Computed values

Crystal; Symmetry; System; Functional; Remark; Result; lab value
8-formula-unit CaTiO₃ perovskite supercell with 2 Na substituted for Ca and 2 Nb for Ti; -; one quasi-random cell, stress-free, space group P1, pseudocubic axes a ≤ b ≤ c; r2SCAN+rVV10; not checked against measurements; "lattice parameter a 3.823 Å; lattice parameter b 3.826 Å; c 3.843 Å; V/f.u. 56.21 Å^3"; -
rutile-phase TiO₂ containing 1 Sc and 1 Sb in place of Ti atoms per 16 formula units; -; lowest arrangement found, stress-free, space group Fmmm, the ideal rutile cell's axes a ≤ b; LDA; not checked against measurements; "lattice parameter a 4.570 Å; lattice parameter b 4.570 Å; c 2.949 Å; V/f.u. 30.81 Å^3"; -
Mg+Zr co-substituted Al₀.₇₅Sc₀.₂₅N in the zinc blende structure (cation site fractions: Mg 4.17%, Zr 4.17%); -; stress-free, one quasi-random Al32Sc12Zr2Mg2N48 cell; r2SCAN; not checked against measurements; lattice parameter a 4.535 Å; -
BeSe; F4̄3m; -; PBEsol; -; lattice parameter a 5.135 Å; a = 5.11 Å (zincblende)